r2SCAN+rVV10 gives LaW2As5 (P21) a ρ_calc of 8.61 g cm⁻³, a ΔE vs. competing phases of 114 meV atom⁻¹, an atomisation energy per atom of 4.97 eV atom⁻¹ and a density of states at the Fermi level of 0.19 per eV per atom.
r2SCAN+U gives MnFe2O4 (Imma) a ρ_calc of 4.99 g cm⁻³ and a ΔE vs. competing phases of 30 meV atom⁻¹. Experiment gives MnFe2O4 (spinel, Fd-3m) a density of 4.87 g/cm³ (X-ray density).
r2SCAN+rVV10 gives FeGa3O6 (P-6m2) a ρ_calc of 5.86 g cm⁻³, a ΔE vs. competing phases of 97 meV atom⁻¹ and an atomisation energy per atom of 5.06 eV atom⁻¹.
r2SCAN meta-GGA predicts that CaAl2HfO6 (C2/c) has a ρ_calc of 5.05 g cm⁻³, a ΔE vs. competing phases of 10 meV atom⁻¹ and an atomisation energy per atom of 6.75 eV atom⁻¹.